First-principles data

CoMnF6 (space group R-3, rhombohedral); r²SCAN (remark: not the ground state; doubtful); hole effective mass (harmonic mean over directions): 5.008 mₑ